{"formula": "Ba3InS4Cl", "sg": "I4/mcm", "case": "on the r2SCAN+rVV10 structure", "xc": "GLLB-SC", "computed electronic band gap [eV]": 4.97}
{"formula": "Y₅Sn₃", "sg": "P6₃/mcm, No. 193", "xc": "PBE", "net magnetic moment μ [Bohr magnetons per atom]": 0.00}